Simulation summary

Q: What does the learned potential PET-OMATPES, at its own relaxed structure and not DFT's give for hexagonal V8Li2O5N5 [P-6m2, #187]?
A: The average atomic volume at the MLIP-relaxed geometry is 8.37 Å³/atom, the energy of formation from structural optimisation using only a machine-learning force field is -1.885 eV per atom and the energy above hull after MLIP-only relaxation is 32 meV per atom.

Q: What does a learned potential, which relaxed it where DFT didn't give for orthorhombic TaLi3S4 [Fdd2, #43]?
A: The average atomic volume at the MLIP-relaxed geometry is 20.90 Å³/atom, the energy of formation from structural optimisation using only a machine-learning force field is -1.287 eV per atom and the energy above hull after MLIP-only relaxation is 102 meV per atom.

Q: What does a learned potential, which relaxed it where DFT didn't give for GdPt3Cd6 [P-6m2]?
A: The average atomic volume at the MLIP-relaxed geometry is 20.33 Å³/atom, the energy of formation from structural optimisation using only a machine-learning force field is -0.382 eV per atom and the energy above hull after MLIP-only relaxation is 83 meV per atom.

Q: What does a learned potential, which relaxed it where DFT didn't give for Rb2MnF5 [Cmc21]?
A: The average atomic volume at the MLIP-relaxed geometry is 18.57 Å³/atom, the energy of formation from structural optimisation using only a machine-learning force field is -2.938 eV per atom and the energy above hull after MLIP-only relaxation is 28 meV per atom.

Q: What does a learned potential, which relaxed it where DFT didn't give for tetragonal GaNi2MgH [P4/mmm, #123]?
A: The average atomic volume at the MLIP-relaxed geometry is 10.79 Å³/atom, the energy of formation from structural optimisation using only a machine-learning force field is -0.323 eV per atom and the energy above hull after MLIP-only relaxation is 33 meV per atom.

Q: What does a learned potential, which relaxed it where DFT didn't give for monoclinic InLu3Se6 [P21/m, #11]?
A: The average atomic volume at the MLIP-relaxed geometry is 24.61 Å³/atom, the energy of formation from structural optimisation using only a machine-learning force field is -1.708 eV per atom and the energy above hull after MLIP-only relaxation is 59 meV per atom.

Task: estimate the a learned potential, which relaxed it where DFT didn't result for rhombohedral WCoMg2O6 [R3, #146].
Answer: average atomic volume at the MLIP-relaxed geometry 10.47 Å³/atom, energy of formation from structural optimisation using only a machine-learning force field -2.421 eV per atom and energy above hull after MLIP-only relaxation 37 meV per atom

Q: What does a learned potential, which relaxed it where DFT didn't give for monoclinic Fe3CoO6 [C2, #5]?
A: The average atomic volume at the MLIP-relaxed geometry is 10.65 Å³/atom, the energy of formation from structural optimisation using only a machine-learning force field is -1.555 eV per atom and the energy above hull after MLIP-only relaxation is 91 meV per atom.

Task: estimate the a learned potential, which relaxed it where DFT didn't result for trigonal Nb2LiCsO6 [P-3, #147].
Answer: average atomic volume at the MLIP-relaxed geometry 16.54 Å³/atom, energy of formation from structural optimisation using only a machine-learning force field -2.721 eV per atom and energy above hull after MLIP-only relaxation 43 meV per atom

Q: What does the learned potential PET-MAD, at its own relaxed structure and not DFT's give for tetragonal Ru2NaSi2 [I4/mmm, #139]?
A: The average atomic volume at the MLIP-relaxed geometry is 16.35 Å³/atom, the energy of formation from structural optimisation using only a machine-learning force field is -0.371 eV per atom and the energy above hull after MLIP-only relaxation is 157 meV per atom.

Task: estimate the a learned potential, which relaxed it where DFT didn't result for monoclinic Mo2LiSbO8 [C2, #5].
Answer: average atomic volume at the MLIP-relaxed geometry 16.17 Å³/atom, energy of formation from structural optimisation using only a machine-learning force field -1.917 eV per atom and energy above hull after MLIP-only relaxation 83 meV per atom

Task: estimate the a learned potential, which relaxed it where DFT didn't result for triclinic B2H2S3 [P-1, #2].
Answer: average atomic volume at the MLIP-relaxed geometry 17.64 Å³/atom, energy of formation from structural optimisation using only a machine-learning force field -0.274 eV per atom and energy above hull after MLIP-only relaxation 154 meV per atom

Task: estimate the a learned potential, which relaxed it where DFT didn't result for orthorhombic Al2Se3 [Pnma, #62].
Answer: average atomic volume at the MLIP-relaxed geometry 25.34 Å³/atom, energy of formation from structural optimisation using only a machine-learning force field -1.030 eV per atom and energy above hull after MLIP-only relaxation 32 meV per atom

Task: estimate the the learned potential PET-MAD, at its own relaxed structure and not DFT's result for orthorhombic Pa2CuO6 [Immm, #71].
Answer: average atomic volume at the MLIP-relaxed geometry 14.75 Å³/atom, energy of formation from structural optimisation using only a machine-learning force field -3.114 eV per atom and energy above hull after MLIP-only relaxation 54 meV per atom

Q: What does a learned potential, which relaxed it where DFT didn't give for monoclinic CrCuPO5 [C2/c, #15]?
A: The average atomic volume at the MLIP-relaxed geometry is 10.65 Å³/atom, the energy of formation from structural optimisation using only a machine-learning force field is -2.069 eV per atom and the energy above hull after MLIP-only relaxation is 11 meV per atom.

Q: What does the learned potential PET-MAD, at its own relaxed structure and not DFT's give for orthorhombic ThSc2SrO6 [Pmc21, #26]?
A: The average atomic volume at the MLIP-relaxed geometry is 13.20 Å³/atom, the energy of formation from structural optimisation using only a machine-learning force field is -3.808 eV per atom and the energy above hull after MLIP-only relaxation is 7 meV per atom.

Q: What does the learned potential PET-MAD, at its own relaxed structure and not DFT's give for orthorhombic WCCl [Pmmn, #59]?
A: The average atomic volume at the MLIP-relaxed geometry is 17.42 Å³/atom, the energy of formation from structural optimisation using only a machine-learning force field is -0.195 eV per atom and the energy above hull after MLIP-only relaxation is 336 meV per atom.

Task: estimate the a learned potential, which relaxed it where DFT didn't result for tetragonal ZnRh4LiP4 [P4/mmm, #123].
Answer: average atomic volume at the MLIP-relaxed geometry 14.47 Å³/atom, energy of formation from structural optimisation using only a machine-learning force field -0.593 eV per atom and energy above hull after MLIP-only relaxation 126 meV per atom

Task: estimate the a learned potential, which relaxed it where DFT didn't result for hexagonal Pt4Mg9Ge [P63/mmc, #194].
Answer: average atomic volume at the MLIP-relaxed geometry 17.90 Å³/atom, energy of formation from structural optimisation using only a machine-learning force field -0.591 eV per atom and energy above hull after MLIP-only relaxation 26 meV per atom

Task: estimate the the learned potential PET-MAD, at its own relaxed structure and not DFT's result for monoclinic Bi2GeSe4 [Pm, #6].
Answer: average atomic volume at the MLIP-relaxed geometry 29.41 Å³/atom, energy of formation from structural optimisation using only a machine-learning force field -0.328 eV per atom and energy above hull after MLIP-only relaxation 53 meV per atom

Task: estimate the a learned potential, which relaxed it where DFT didn't result for hexagonal Sn6Co2V3Na [P6/mmm, #191].
Answer: average atomic volume at the MLIP-relaxed geometry 19.78 Å³/atom, energy of formation from structural optimisation using only a machine-learning force field 0.042 eV per atom and energy above hull after MLIP-only relaxation 217 meV per atom

Q: What does the learned potential PET-MAD, at its own relaxed structure and not DFT's give for AlZr2N MAX phase?
A: The average atomic volume at the MLIP-relaxed geometry is 16.42 Å³/atom, the energy of formation from structural optimisation using only a machine-learning force field is -1.202 eV per atom and the energy above hull after MLIP-only relaxation is 79 meV per atom.

Task: estimate the a learned potential, which relaxed it where DFT didn't result for tetragonal Mg8CeC [P4/nmm, #129].
Answer: average atomic volume at the MLIP-relaxed geometry 21.54 Å³/atom, energy of formation from structural optimisation using only a machine-learning force field -0.034 eV per atom and energy above hull after MLIP-only relaxation 48 meV per atom

Task: estimate the the learned potential PET-OMat, at its own relaxed structure and not DFT's result for hexagonal Ga6Ru3Nd [P6/mmm, #191].
Answer: average atomic volume at the MLIP-relaxed geometry 16.97 Å³/atom, energy of formation from structural optimisation using only a machine-learning force field -0.290 eV per atom and energy above hull after MLIP-only relaxation 155 meV per atom